First-principles data

HSE06 predicts that substitutional indium on the niobium site in palmierite-type Ba3Nb2O8 (1 in 4) has a computed largest eigenvalue gap in the neighborhood of the Fermi level of 3.043 eV, a computed gap between the highest occupied and lowest unoccupied levels of 0.690 eV, a total spin magnetic moment of the cell of 2 μB and a max. atomic spin moment m_s of 0.633 μB.
OFR2 gives TaW7 [Pm-3] (remark: doubtful) a near-Fermi-level density of states (DOS, window half-width ≈ 0.4 eV) of 0.495 states/eV per atom.
PBEsol predicts that Ta substituting for Ti in ScTiNi4Al2 [P4/mmm] (1 in 4) has a near-Fermi-level density of states (DOS, window half-width ≈ 0.4 eV) of 0.668 states/eV per atom.
GAM gives a neutral oxygen interstitial defect in Sc3SiC [Pm-3m] (40-atom cell) (remark: doubtful: the cells may differ in a second way, such as a distortion that only some of them made, so their differences needn't come from the stated change) a near-Fermi-level density of states (DOS, window half-width ≈ 0.4 eV) of 0.479 states/eV per atom.
PET-MAD-S 1.6 (machine-learned potential) gives substitutional zirconium on the tantalum site in rock-salt TaC (1 in 27) an energy of substitution of -0.74 eV.
MACE-MPA-0 (machine-learned potential) gives ordered MnAsSe2.5S1.5 [P1] (remark: doubtful: it includes the strain energy of another functional's geometry) a ΔH_f of -0.28 eV atom⁻¹.
HSE06 gives a neutral zinc vacancy (6-fold site) in La3Ag5Zn6 [C2/m] (28-atom cell) a near-Fermi-level density of states (DOS, window half-width ≈ 0.4 eV) of 0.509 states/eV per atom.
PBEsol gives the (010) surface of Ag3Al5 [Cm] (5.8 Å film) a near-Fermi-level density of states (DOS, window half-width ≈ 0.2 eV) of 0.366 states/eV per atom.
r²SCAN gives ordered Cd0.2Hg0.8S0.4Se0.6 [Imm2] a volume per atom of 28.0 Å^3/atom.
r²SCAN predicts that the (110) surface of NbMoN [P4/nmm] (8.7 Å film) has a near-Fermi-level density of states (DOS, window half-width ≈ 0.2 eV) of 0.435 states/eV per atom.
HSEsol predicts that Ti4Ga5Sn [P4/m] has a computed band gap of 0.00 eV.
PBEsol predicts that CoAuAgSn2 [P3m1] has a near-Fermi-level density of states (DOS, window half-width ≈ 0.2 eV) of 0.460 states/eV per atom, a DOS spin polarization near E_F of -3.55 %, a polycrystalline shear modulus in the Voigt-Reuss-Hill approximation of 21.04 GPa, an E_VRH of 59.30 GPa, a single-crystal elastic constant C11 of 138.2 GPa and a single-crystal elastic constant C12 of 110.1 GPa.